Computed values

CsCu₂F₃ (Immm) / HSE06 hybrid DFT / formation energy -1.64 eV/atom
Se₇Si₂Y₂ (C2/m) / BEEF-vdW / formation energy -0.89 eV/atom